{"formula": "Ga-for-Si substitution in layer 1 of a-Ti0.50(Si,Ge)0.50/Si0.5Ge0.5 interface sample 13 (site 1, NN: 2 Ge + 2 Si)", "xc": "a tunnelling model on r²SCAN (VASP, relaxed)", "log10(contact resistivity in ohm-cm²)": -9.09}